## SmBO3 in C2/c
HSE06 results
E_f: -3.2 eV atom⁻¹

## CuMgBeAlS4 in Pc, Ni on Cu's site
the study of a defect (r2SCAN, along one configuration coordinate) results
width of the acceptor-related luminescence band at room temperature: 0.32 eV
Huang-Rhys factor of the defect: 6.7

## dysprosia (Dy₂O₃) in Pbcn
TASK results
remark: 4f levels left out
calculated offset of the lowest direct gap above the band gap from the TASK meta-GGA: 0.00 eV

## Mo₁₆N₂₁ in P-62m
r2SCAN results
E_f: -0.5 eV atom⁻¹